DFT results

substitutional Sb on the Si sublattice at the (211) twin boundary in C11b MoSi2 (solute on the Si site 2.0 Å away from the interface plane, boundary area of 0.85 nm² per solute atom) was studied in DFT (r2SCAN) (remark: not checked against measurements), where its segregation energy from a substitutional site in bulk MoSi2 (negative if bound) equals 0.16 eV.